Relaxed structures from a DFT study of Bi on Si's site next to Te on Si's site in Si (Fd-3m)

They can include metastable forms and reference structures, such as a clean host or a free molecule. Learned potentials proposed many of the starting structures, and made any amorphous part.

A periodic cell (BiSi214Te, charge +2, net moment 1 μB), relaxed in HSE06:
216
Lattice="16.3327 0 0 0 0 16.3327 0 -16.3327 0" pbc="T T T"
Si 11.552 -15.653 0.679
Si 6.136 -15.647 0.685
Si 3.436 -12.9 0.688
Si 8.845 -12.927 0.681
Si 14.292 -12.913 0.679
Si 0.686 -10.207 0.683
Si 6.137 -10.205 0.681
Si 11.566 -10.206 0.681
Si 3.414 -7.5 0.677
Si 8.844 -7.498 0.681
Si 14.287 -7.497 0.685
Si 0.654 -4.809 0.714
Si 6.14 -4.775 0.677
Si 11.539 -4.797 0.688
Si 3.449 -2.015 0.713
Si 8.846 -2.046 0.683
Si 0.84 -15.461 0.871
Si 14.1 -2.201 0.871
Si 4.774 -14.289 2.043
Si 10.203 -14.287 2.045
Si 2.046 -11.563 2.046
Si 7.489 -11.569 2.043
Si 12.926 -11.563 2.045
Si 4.772 -8.854 2.044
Si 15.655 -8.852 2.043
Si 10.209 -8.85 2.043
Si 7.493 -6.133 2.044
Si 12.928 -6.134 2.043
Si 10.202 -3.407 2.046
Si 7.491 -0.683 2.043
Si 15.634 -14.225 2.107
Si 2.058 -6.15 2.057
Si 4.789 -3.419 2.057
Si 15.658 -3.439 2.097
Si 2.078 -0.687 2.097
Si 12.865 -0.662 2.107
Si 8.845 -15.651 3.405
Si 14.292 -15.653 3.419
Si 3.436 -15.644 3.432
Si 0.687 -12.89 3.442
Si 6.131 -12.928 3.404
Si 11.57 -12.931 3.401
Si 3.41 -10.209 3.404
Si 8.85 -10.211 3.402
Si 14.291 -10.206 3.405
Si 0.681 -7.5 3.41
Si 6.13 -7.491 3.401
Si 11.567 -7.492 3.404
Si 3.408 -4.769 3.407
Si 8.848 -4.771 3.404
Si 14.283 -4.797 3.432
Si 0.68 -2.041 3.423
Si 6.139 -2.042 3.41
Si 11.529 -2.048 3.442
Si 2.046 -14.286 4.769
Si 7.489 -14.289 4.763
Si 12.927 -14.287 4.769
Si 4.769 -11.57 4.762
Si 10.209 -11.57 4.762
Si 15.649 -11.548 4.784
Si 2.05 -8.853 4.765
Si 7.49 -8.851 4.762
Si 12.928 -8.85 4.763
Si 4.772 -6.133 4.761
Si 10.209 -6.13 4.762
Si 15.657 -6.145 4.777
Si 2.049 -3.41 4.767
Si 7.492 -3.411 4.765
Si 12.926 -3.406 4.769
Si 4.785 -0.685 4.777
Si 10.187 -0.677 4.784
Si 15.651 -0.679 4.776
Si 6.137 -15.651 6.127
Si 11.566 -15.651 6.126
Si 0.686 -15.649 6.125
Si 3.41 -12.928 6.123
Si 8.85 -12.93 6.121
Si 14.291 -12.927 6.126
Si 0.687 -10.204 6.128
Si 6.13 -10.21 6.122
Si 11.569 -10.211 6.121
Si 3.411 -7.491 6.12
Si 8.85 -7.491 6.122
Si 14.29 -7.498 6.127
Si 0.685 -4.772 6.122
Si 6.13 -4.772 6.12
Si 11.567 -4.771 6.123
Si 3.412 -2.046 6.122
Si 8.844 -2.048 6.128
Si 14.288 -2.046 6.125
Si 4.772 -14.288 7.479
Si 10.209 -14.289 7.482
Si 15.655 -14.289 7.48
Si 2.05 -11.567 7.479
Si 7.49 -11.57 7.481
Si 12.928 -11.569 7.482
Si 4.77 -8.851 7.481
Si 10.209 -8.851 7.481
Si 15.652 -8.859 7.473
Si 2.049 -6.133 7.476
Si 7.49 -6.131 7.481
Si 12.928 -6.133 7.479
Si 4.772 -3.41 7.476
Si 10.206 -3.411 7.479
Si 15.653 -3.411 7.475
Si 2.051 -0.681 7.475
Si 7.498 -0.681 7.473
Si 12.928 -0.683 7.48
Si 3.414 -15.655 8.832
Si 8.844 -15.651 8.834
Si 14.287 -15.647 8.835
Si 0.681 -12.922 8.832
Si 6.13 -12.931 8.841
Si 11.567 -12.928 8.84
Si 3.411 -10.212 8.841
Si 8.85 -10.21 8.841
Si 14.29 -10.205 8.834
Si 0.693 -7.517 8.815
Si 6.13 -7.491 8.841
Si 11.571 -7.491 8.841
Si 3.414 -4.775 8.834
Si 8.851 -4.772 8.841
Si 14.294 -4.774 8.832
Si 6.156 -2.054 8.815
Si 0.688 -2.049 8.823
Si 11.561 -2.042 8.832
Si 2.058 -14.275 10.182
Si 7.493 -14.288 10.199
Si 12.928 -14.289 10.198
Si 4.772 -11.571 10.199
Si 10.209 -11.57 10.202
Si 15.657 -11.554 10.187
Si 2.049 -8.856 10.199
Si 7.49 -8.851 10.201
Si 12.928 -8.853 10.199
Si 15.648 -6.18 10.152
Si 4.77 -6.13 10.202
Si 10.21 -6.133 10.199
Si 2.046 -3.407 10.18
Si 7.495 -3.41 10.199
Si 12.914 -3.419 10.182
Si 4.819 -0.676 10.152
Si 10.194 -0.685 10.187
Si 15.659 -0.687 10.175
Si 0.654 -15.618 11.522
Si 11.539 -15.644 11.535
Si 14.283 -12.9 11.535
Si 0.706 -4.848 11.484
Si 3.487 -2.067 11.484
Si 14.258 -2.015 11.523
Si 6.139 -15.655 11.557
Si 3.408 -12.926 11.563
Si 8.848 -12.928 11.561
Si 0.685 -10.21 11.56
Si 6.13 -10.212 11.56
Si 11.567 -10.209 11.561
Si 3.414 -7.498 11.557
Si 8.851 -7.491 11.56
Si 14.294 -7.5 11.558
Si 6.138 -4.775 11.557
Si 11.565 -4.769 11.563
Si 8.849 -2.046 11.559
Si 15.497 -3.61 12.721
Si 2.25 -0.524 12.721
Si 4.789 -14.275 12.913
Si 10.202 -14.286 12.925
Si 15.658 -14.235 12.893
Si 2.049 -11.565 12.922
Si 7.492 -11.567 12.921
Si 12.926 -11.563 12.925
Si 4.772 -8.856 12.922
Si 10.206 -8.853 12.921
Si 15.653 -8.857 12.921
Si 2.046 -6.152 12.925
Si 7.495 -6.133 12.922
Si 12.914 -6.149 12.913
Si 4.791 -3.407 12.925
Si 10.204 -3.41 12.922
Si 7.496 -0.681 12.921
Si 12.874 -0.687 12.893
Te 0.951 -2.311 14.021
Si 14.1 -15.461 14.131
Si 3.448 -15.619 14.317
Si 8.846 -15.649 14.285
Si 0.68 -12.909 14.291
Si 6.139 -12.922 14.29
Si 11.529 -12.89 14.284
Si 3.412 -10.21 14.286
Si 8.844 -10.204 14.284
Si 14.288 -10.207 14.286
Si 0.688 -7.509 14.283
Si 6.157 -7.517 14.278
Si 11.561 -7.5 14.29
Si 3.488 -4.848 14.265
Si 8.849 -4.773 14.286
Si 14.258 -4.809 14.317
Si 6.149 -2.049 14.283
Si 11.548 -2.041 14.291
Si 7.491 -14.289 15.649
Si 2.078 -14.235 15.645
Si 4.785 -11.555 15.647
Si 12.928 -8.852 15.649
Si 15.659 -6.157 15.645
Si 10.194 -6.145 15.647
Si 12.874 -3.439 15.645
Si 4.797 -0.687 15.645
Si 12.864 -14.225 15.67
Si 15.651 -11.556 15.653
Si 10.187 -11.548 15.655
Si 2.051 -8.857 15.651
Si 7.498 -8.859 15.652
Si 4.82 -6.18 15.656
Si 7.496 -3.411 15.651
Si 10.195 -0.679 15.653
Si 2.25 -3.611 15.808
Bi 15.536 -0.564 15.768

A periodic cell (BiSi214Te, charge +1), relaxed in HSE06:
216
Lattice="16.3327 0 0 0 0 16.3327 0 -16.3327 0" pbc="T T T"
Si 0.683 -15.647 0.686
Si 6.129 -15.647 0.684
Si 11.563 -15.648 0.688
Si 3.409 -12.927 0.686
Si 8.846 -12.927 0.681
Si 14.287 -12.924 0.688
Si 0.683 -10.188 0.7
Si 6.126 -10.207 0.681
Si 11.566 -10.207 0.681
Si 3.406 -7.487 0.679
Si 8.846 -7.486 0.681
Si 14.286 -7.489 0.684
Si 0.681 -4.766 0.681
Si 6.126 -4.767 0.679
Si 11.566 -4.77 0.686
Si 3.406 -2.042 0.681
Si 8.827 -2.044 0.7
Si 14.286 -2.044 0.686
Si 4.769 -14.287 2.041
Si 10.206 -14.285 2.044
Si 15.651 -14.286 2.042
Si 2.044 -11.562 2.038
Si 7.486 -11.567 2.041
Si 12.924 -11.566 2.044
Si 4.765 -8.847 2.041
Si 10.206 -8.847 2.041
Si 15.649 -8.843 2.045
Si 2.044 -6.129 2.038
Si 7.486 -6.126 2.041
Si 12.926 -6.13 2.041
Si 4.768 -3.405 2.038
Si 10.201 -3.404 2.038
Si 15.651 -3.406 2.039
Si 2.046 -0.679 2.039
Si 7.482 -0.677 2.045
Si 12.925 -0.679 2.042
Si 3.411 -15.652 3.395
Si 14.291 -15.652 3.399
Si 8.843 -15.647 3.398
Si 0.68 -12.917 3.391
Si 6.126 -12.927 3.401
Si 11.565 -12.925 3.405
Si 3.406 -10.208 3.4
Si 8.846 -10.207 3.401
Si 14.286 -10.204 3.398
Si 0.684 -7.498 3.39
Si 6.127 -7.487 3.4
Si 11.567 -7.487 3.401
Si 3.409 -4.77 3.394
Si 8.848 -4.767 3.4
Si 14.291 -4.771 3.395
Si 0.685 -2.045 3.392
Si 6.137 -2.045 3.39
Si 11.556 -2.041 3.391
Si 2.051 -14.271 4.736
Si 15.652 -6.151 4.737
Si 2.048 -3.408 4.747
Si 12.91 -3.412 4.736
Si 4.79 -0.681 4.737
Si 7.486 -14.287 4.758
Si 12.93 -14.291 4.758
Si 4.766 -11.566 4.76
Si 10.205 -11.566 4.764
Si 15.653 -11.558 4.754
Si 2.044 -8.85 4.759
Si 7.486 -8.847 4.761
Si 12.926 -8.847 4.758
Si 4.767 -6.127 4.76
Si 10.205 -6.127 4.76
Si 7.489 -3.405 4.759
Si 10.197 -0.681 4.754
Si 15.656 -0.684 4.75
Si 6.132 -15.652 6.116
Si 0.703 -15.644 6.079
Si 11.553 -15.644 6.109
Si 3.407 -12.928 6.12
Si 8.841 -12.927 6.118
Si 14.283 -12.913 6.109
Si 0.681 -10.206 6.121
Si 6.126 -10.208 6.121
Si 11.566 -10.202 6.118
Si 3.409 -7.494 6.118
Si 8.848 -7.487 6.121
Si 14.291 -7.493 6.116
Si 0.7 -4.814 6.074
Si 6.133 -4.77 6.118
Si 11.567 -4.768 6.12
Si 3.453 -2.061 6.074
Si 14.283 -2.064 6.079
Si 8.846 -2.042 6.121
Si 15.696 -14.26 7.439
Si 15.587 -3.528 7.36
Si 12.899 -0.724 7.439
Si 2.167 -0.615 7.36
Si 4.791 -14.271 7.476
Si 10.196 -14.283 7.483
Si 2.048 -11.565 7.479
Si 7.489 -11.562 7.483
Si 12.922 -11.557 7.483
Si 4.768 -8.85 7.483
Si 10.201 -8.85 7.483
Si 15.651 -8.849 7.481
Si 12.91 -6.152 7.476
Si 2.048 -6.141 7.479
Si 7.489 -6.129 7.483
Si 4.78 -3.408 7.479
Si 10.204 -3.409 7.479
Si 7.488 -0.679 7.481
Si 14.093 -15.454 8.657
Si 3.448 -15.644 8.824
Si 8.841 -15.647 8.844
Si 6.136 -12.917 8.847
Si 11.494 -12.855 8.833
Si 3.406 -10.206 8.846
Si 8.827 -10.188 8.844
Si 14.286 -10.202 8.844
Si 0.685 -7.495 8.842
Si 6.137 -7.498 8.843
Si 11.556 -7.497 8.847
Si 3.453 -4.814 8.827
Si 8.845 -4.766 8.846
Si 14.283 -4.809 8.824
Si 6.135 -2.045 8.842
Si 0.676 -12.906 8.851
Si 11.546 -2.037 8.851
Bi 0.557 -1.918 8.971
Si 2.088 -14.26 10.164
Si 7.485 -14.286 10.209
Si 12.831 -14.192 10.198
Si 4.773 -11.558 10.207
Si 15.645 -11.553 10.214
Si 10.165 -11.526 10.218
Si 2.046 -8.849 10.208
Si 7.482 -8.843 10.21
Si 12.925 -8.846 10.209
Si 4.791 -6.151 10.207
Si 10.197 -6.134 10.207
Si 15.656 -6.137 10.203
Si 7.488 -3.406 10.208
Si 12.9 -3.449 10.164
Si 4.777 -0.684 10.203
Si 10.192 -0.673 10.214
Si 2.168 -3.528 10.272
Te 15.011 -0.039 10.848
Si 6.128 -15.652 11.569
Si 11.553 -15.649 11.571
Si 3.418 -12.914 11.576
Si 8.839 -12.924 11.573
Si 14.288 -12.914 11.571
Si 0.683 -10.202 11.573
Si 6.129 -10.204 11.573
Si 11.563 -10.2 11.573
Si 3.411 -7.493 11.568
Si 8.843 -7.489 11.573
Si 14.291 -7.489 11.569
Si 0.704 -4.809 11.577
Si 6.132 -4.771 11.568
Si 11.553 -4.778 11.576
Si 3.448 -2.064 11.577
Si 8.841 -2.044 11.573
Si 0.87 -15.454 11.767
Si 14.093 -2.231 11.767
Si 4.769 -14.29 12.93
Si 10.198 -14.286 12.935
Si 2.044 -11.557 12.938
Si 7.483 -11.566 12.935
Si 12.925 -11.559 12.935
Si 4.769 -8.847 12.933
Si 10.206 -8.843 12.935
Si 15.651 -8.846 12.934
Si 2.051 -6.152 12.95
Si 7.486 -6.13 12.933
Si 12.93 -6.13 12.93
Si 4.791 -3.412 12.95
Si 10.196 -3.405 12.938
Si 7.485 -0.679 12.934
Si 15.662 -14.192 13.029
Si 15.696 -3.449 12.96
Si 2.088 -0.724 12.96
Si 12.831 -0.69 13.029
Si 3.418 -15.644 14.307
Si 8.839 -15.648 14.297
Si 14.288 -15.649 14.307
Si 6.122 -12.925 14.295
Si 11.568 -12.929 14.292
Si 3.409 -10.201 14.294
Si 8.846 -10.207 14.294
Si 14.287 -10.2 14.297
Si 0.68 -7.497 14.304
Si 6.126 -7.487 14.293
Si 11.565 -7.483 14.295
Si 3.407 -4.768 14.292
Si 8.841 -4.77 14.294
Si 14.283 -4.778 14.307
Si 0.676 -2.037 14.314
Si 6.136 -2.041 14.304
Si 0.694 -12.855 14.366
Si 11.494 -2.054 14.366
Si 2.044 -14.283 15.664
Si 7.483 -14.285 15.654
Si 12.925 -14.286 15.662
Si 4.763 -11.566 15.654
Si 10.207 -11.568 15.653
Si 15.641 -11.526 15.694
Si 2.044 -8.85 15.659
Si 7.486 -8.847 15.654
Si 12.924 -8.843 15.654
Si 4.766 -6.127 15.654
Si 10.205 -6.124 15.654
Si 15.653 -6.134 15.662
Si 2.048 -3.409 15.656
Si 7.489 -3.404 15.659
Si 12.922 -3.405 15.664
Si 4.773 -0.681 15.662
Si 10.165 -0.669 15.694
Si 15.645 -0.673 15.668
